Simulation summary

* TiSiNbGe3 (space group C2): r²SCAN lattice parameter a 4.963 Å, length of lattice vector b 8.602 Å, lattice parameter c 5.032 Å, density 6.872 g/cm^3, ⟨d_NN⟩ 2.602 Å, conventional unit cell angle β 119.5 deg